DFT results

compound	space group	functional	Eg^HSE06 [eV]
RuCo6Li13O20	P1	DFT-HSE06	2.43